L12 VRh₃, (111)-oriented surface; r2SCAN meta-GGA; work function φ 5.0 eV
AgCuHgGeS₄ (I-4, No. 82); HSE06 hybrid DFT; calculated VBM–CBM gap 1.0 eV
pyrite platinum pernitride, iridium-on-platinum substitution; the study of a defect (r2SCAN, against HSE06's band edges); dopant formation energy at mid-gap -0.40 eV
Rb2AgVSe4 (Fddd); r2SCAN+rVV10; compression modulus 20 GPa